Simulation summary

compound; system; theory; remark; result
amorphous carbon-doped silicon oxide (SiCOH) with a methyl/Si molar ratio of two thirds (represented by Si₂₇C₁₈O₄₅H₅₄); reaction Si-O + H2 → Si-H + H-O of one molecule with one Si-O bond, at one 1.61 Å bond picked as typical, with the attacked Si bonded to 4 O, and the leaving O to 2 Si at an angle of 145° to the bond, in the product; r2SCAN+rVV10; the glass is a bond-switching model; "r(Si_attacked–O_leaving) 3.28 Å; Si–H distance (attacked atom to the molecule's attacking atom) 1.46 Å; interatomic distance between the reacting molecule's attacking H and the migrating H 2.41 Å; O(leaving)–H(transferred) distance 0.97 Å"
SiO₂ in the amorphous state; reaction Si-O + HF → Si-F + H-O of one molecule with one Si-O bond, at one 1.62 Å bond picked as typical, with the attacked Si bonded to 4 O, and the leaving O to 2 Si at an angle of 128° to the bond, in the product; r2SCAN+rVV10; a learned potential made the glass; "r(Si_attacked–O_leaving) 2.53 Å; interatomic distance from the attacked Si center to the F of the reacting molecule 1.59 Å; internuclear distance r from the transferred H to the F of the attacking molecule 2.66 Å; O(leaving)–H(transferred) distance 0.97 Å"
Si₂N₂O in the amorphous state; reaction Si-O + HF → Si-F + H-O of one molecule with one Si-O bond, at one 1.64 Å bond picked as typical, with the attacked Si bonded to 1 O and 3 N, and the leaving O to 2 Si at an angle of 114° to the bond, in the product; r2SCAN+rVV10; "a learned potential made the glass; the attacked bond doesn't fully break"; "r(Si_attacked–O_leaving) 1.84 Å; interatomic distance from the attacked Si center to the F of the reacting molecule 1.73 Å; internuclear distance r from the transferred H to the F of the attacking molecule 3.22 Å; O(leaving)–H(transferred) distance 1.07 Å"
phosphosilicate glass with one P to eight Si (modelled as Si32P4O74); reaction Si-O + HBr → Si-Br + H-O of one molecule with one Si-O bond, at one 1.63 Å bond picked for a low transition state, with the attacked Si bonded to 4 O, and the leaving O to 2 Si at an angle of 127° to the bond, at the transition state; r2SCAN+rVV10; the glass is a bond-switching model; "r(Si_attacked–O_leaving) 1.78 Å; interatomic distance from the attacked Si center to the Br of the reacting molecule 2.81 Å; internuclear distance r from the transferred H to the Br of the attacking molecule 1.87 Å; O(leaving)–H(transferred) distance 1.06 Å"
Si₃₂C₁₆O₄₈H₃₂ supercell representing OSG (SiCOH) with one CH₂ bridge per three oxygen bridges; reaction Si-O + HBr → Si-Br + H-O of one molecule with one Si-O bond, at one 1.64 Å bond picked for a low transition state, with the attacked Si bonded to 3 O and 1 C, and the leaving O to 2 Si at an angle of 135° to the bond, at the transition state; r2SCAN+rVV10; the glass is a bond-switching model; "r(Si_attacked–O_leaving) 2.30 Å; interatomic distance from the attacked Si center to the Br of the reacting molecule 2.48 Å; internuclear distance r from the transferred H to the Br of the attacking molecule 2.19 Å; O(leaving)–H(transferred) distance 0.98 Å"